Task: estimate the DFT (PBEsol) result for NaLaLiInCl6 (R3) (remark: doubtful: the cell and its end members may not have kept one structure).
Answer: mixing energy relative to NaLaIn2Cl6 and NaLaLi2Cl6 in the R3 structure 25.52 meV atom⁻¹